ωB97X-D3(BJ) run on post-reactive complex for Nb(CH3)3Cl2 + Zn(C2H5)2 → Nb(C2H5)(CH3)3Cl + Zn(C2H5)Cl (ligand exchange, gas phase), total electron spin 0 finished: niobium–chlorine distance for the bond that the reaction cleaves = 2.61 angstrom, niobium-chlorine bond order from Mayer analysis for the bond that the reaction breaks = 0.57, zinc–carbon distance for the bond that the reaction cleaves = 2.97 angstrom, zinc-carbon bond order from Mayer analysis for the bond that the reaction breaks = 0.05, r(Nb–C) for the bond made in the reaction = 2.18 angstrom, bond order (Mayer) of the Nb–C bond formed on going from reactants to products = 1.00
ωB97X-D3(BJ) run on gas-phase ligand-exchange TS for NbH3Cl2 + SiH4 → NbH4Cl + SiH3Cl, singlet reaction channel finished: length of the breaking Nb–Cl bond = 2.51 angstrom, Mayer bond order for the Nb-Cl bond being cleaved = 0.56, length of the breaking Si–H bond = 1.63 angstrom, Mayer bond order for the Si-H bond being cleaved = 0.53, bond-forming Nb···H distance = 1.87 angstrom, forming-bond Nb-H Mayer BO = 0.41